amorphous In-Ga oxide (In:Ga = 2:1), O atom (neighbours In at 2.06 Å (which has 6 O), In at 2.18 Å (6 O), In at 2.24 Å (6 O), In at 2.48 Å (5 O); 2.58 Å from the defect) at an O vacancy holding one H (charge +1; as H on metal; the missing O was bonded to 2 In and 1 Ga; nearest metals Ga at 1.9 Å, In at 2.1 Å, In at 2.7 Å, In at 3.3 Å and In at 3.5 Å)
functional: LAK on r²SCAN geometries
remark: such values missed their lab check; a learned potential made the glass
¹⁷O quadrupolar coupling constant C_Q: -3.03 MHz
electric field gradient asymmetry parameter: 0.47

In-Ga-Zn oxide (amorphous, 1:2:1 metal atomic ratio), O atom (bonded to 1 In and 2 Ga at 1.81 to 2.35 Å), pristine, quenched model 5
functional: r2SCAN
remark: such values missed their lab check; a learned potential made the glass; the sign means little, as η is near 1
¹⁷O quadrupolar coupling constant C_Q: -4.99 MHz
electric field gradient asymmetry parameter: 0.90

amorphous indium-gallium oxide (1:5 In:Ga), O atom (bonded to 2 In and 1 Ga; 2.52 Å from the defect) at interstitial H (charge +1; as a hydroxyl; nearest metals Ga at 2.4 Å, In at 2.6 Å, Ga at 2.7 Å, Ga at 2.9 Å and Ga at 3.0 Å)
functional: LAK on r²SCAN geometries
remark: such values missed their lab check; a learned potential made the glass
¹⁷O quadrupolar coupling constant C_Q: 4.40 MHz

In-Ga-Zn oxide (amorphous, 3:1:1 metal atomic ratio), O atom (bonded to 3 In and 1 Zn; 2.84 Å from the defect) at an O vacancy (charge 0; the missing O was bonded to 2 In and 2 Zn; nearest metals Zn at 1.6 Å, Zn at 1.8 Å, In at 1.8 Å, In at 2.5 Å and Zn at 3.7 Å)
functional: r2SCAN
remark: such values missed their lab check; a learned potential made the glass
¹⁷O quadrupolar coupling constant C_Q: 2.79 MHz
electric field gradient asymmetry parameter: 0.17